Q: What does rev-vdW-DF2 give for the reaction RuHF4* + H* → RuF4* + H2* on Ru(0001) (remark: this method puts whole depositions too far uphill)?
A: The reaction energy (each species adsorbed separately) is 0.35 eV.